Computed values

## amorphous phase of InGaZnO₄ (270 K/ps quench), O atom (bonded to 1 In, 1 Ga and 1 Zn; 3.63 Å from the defect) at an O vacancy holding one H (charge -1; as H on metal; the missing O was bonded to 2 In, 1 Ga and 1 Zn; nearest metals Zn at 1.8 Å, In at 1.8 Å, Ga at 1.9 Å, In at 2.7 Å and Ga at 3.3 Å)
HSE06 on r2SCAN geometries results
remark: such values missed their lab check; a learned potential made the glass; it may ionize in a larger cell; metals trap two of the electrons, and in HSE06 such forms are almost never as stable as charge +1; includes a lasting rearrangement of the glass
quadrupole coupling C_Q of ¹⁷O: 4.78 MHz